r2SCAN gives the Pt<sub>Al</sub> defect in TiAl<sub>3</sub> (titanium trialuminide) in I4/mmm, tetragonal (the lowest of the inequivalent sites) a Pt Bader charge of -3.27 e, a Pt site moment, m(Pt) of 0.0 Bohr magnetons, a relaxation volume ΔV<sub>rel</sub> of -0.9 Å³, a minimum Pt-Al distance of 2.66 Å and a minimum Pt-Ti distance of 2.89 Å.

r2SCAN predicts that vacancy-assisted Pt migration in TaSi<sub>2</sub> (tantalum disilicide) in P6<sub>2</sub>22, hexagonal (on Ta's site, paired with a vacancy of Ta) has a Q<sub>B</sub>(Pt, TS) from Bader charge analysis of -1.22 e, a local magnetic moment on Pt in the transition state of 0.0 Bohr magnetons, a relaxation volume at the saddle point of 3.6 Å³, a minimum Pt-Si distance at the transition state of 2.49 Å and a minimum Pt-Ta distance at the transition state of 3.08 Å.

r2SCAN+rVV10 gives a single Pt atom on free-standing graphene with a divacancy whose rim is decorated with one H on each of its 4 atoms (where it lands) a net Bader charge of Pt of -0.04 e, a Hirshfeld moment on Pt of 0.00 Bohr magnetons, a net spin magnetization of 0 Bohr magnetons and a minimum Pt–C distance of 2.03 Å.

r2SCAN on r2SCAN+rVV10 geometries predicts that a surface Pt atom (bonded to 9 Pt, and to Cl of the adsorbate; level with the adsorbate-free surface's top heavy atom; one of 4 alike) beside the adsorbed product of the step HfCl4 → HfCl3* + Cl* on adsorbate-free Pt(111) (coverage 0.94 per nm²) (remark: the program warned about the relaxation's electronic state; the product may have lower forms) has a ground-state Bader charge of Pt of 0.05 e, a Bader charge of Pt with the core hole (hole charge included) of 0.09 e and a spread of the Pt 4f7/2 initial-state shifts across like atoms (highest minus lowest) of 0.11 eV.

r2SCAN predicts that Pt-for-Ta substitution in amorphous Ta<sub>4</sub>N<sub>5</sub> (mean over sites) (remark: a learned potential made the glass) has a net Bader charge of Pt of -0.30 e, a QTAIM atomic volume of Pt of 20.5 Å³, a magnetic moment of the platinum atom, m(Pt) of 0.0 Bohr magnetons and a nearest-neighbour distance from Pt of 2.07 Å.

r2SCAN+rVV10 predicts that single Pt atom on freestanding 1H-WSe<sub>2</sub> monolayer with an Se divacancy formed by removing the top and bottom Se atoms of one column (where it lands) has a net Bader charge of Pt of -0.50 e, a Hirshfeld moment on Pt of 0.00 Bohr magnetons, a net spin magnetization of 0 Bohr magnetons and a minimum Pt–W distance of 2.61 Å.

rev-vdW-DF2 predicts that single Pt atom on freestanding 1H-NbS<sub>2</sub> monolayer with an S divacancy formed by removing the top and bottom S atoms of one column (where it lands) has a net Bader charge of Pt of -0.77 e, a Hirshfeld moment on Pt of 0.00 Bohr magnetons, a net spin magnetization of 0 Bohr magnetons and a minimum Pt–Nb distance of 2.53 Å.

r2SCAN gives the Pt<sub>Ru</sub> defect in RuAl (ruthenium monoaluminide) in Pm-3m, cubic a Pt Bader charge of -2.30 e, a Pt site moment, m(Pt) of 0.0 Bohr magnetons, a relaxation volume ΔV<sub>rel</sub> of 1.0 Å³, a minimum Pt-Al distance of 2.63 Å and a minimum Pt-Ru distance of 2.97 Å.

r2SCAN predicts that a Pt atom (bonded to 9 Pt at 2.70 to 2.92 Å; in the electrode's outer plane) in a stack of pair of Pt(111) electrodes separated by amorphous Al<sub>2</sub>O<sub>3</sub> (remark: one small model of the interface) has a ground-state Bader charge of Pt of 0.00 e.

r2SCAN predicts that the Pt<sub>Si</sub> defect in WSi<sub>2</sub> (tungsten silicide) in I4/mmm, tetragonal has a Pt Bader charge of -1.36 e, a Pt site moment, m(Pt) of 0.0 Bohr magnetons, a relaxation volume ΔV<sub>rel</sub> of 6.5 Å³, a minimum Pt-Si distance of 2.50 Å and a minimum Pt-W distance of 2.69 Å.

r2SCAN+rVV10 predicts that single Pt atom on freestanding 1H-MoS<sub>2</sub> monolayer with two adjacent S vacancies in the top S layer (where it lands from above) has a net Bader charge of Pt of -0.42 e, a Hirshfeld moment on Pt of 0.00 Bohr magnetons, a net spin magnetization of 0 Bohr magnetons and a minimum Pt–Mo distance of 2.57 Å.

r2SCAN gives Pt substituting for Ru at the unstable stacking fault for 1/3[-12-10] slip on (10-10) in Ru (elemental ruthenium) in P6<sub>3</sub>/mmc, hexagonal a Bader charge of Pt at the site nearest the fault plane of -0.56 e, a nearest-neighbour distance of Pt at the site closest to the fault plane of 2.59 Å, a net atomic charge of Pt from Bader analysis, far from the fault of -0.57 e, a nearest-neighbor distance of Pt far from the fault of 2.669 Å and a V<sub>rel</sub> (far from the fault) of 1.6 Å³.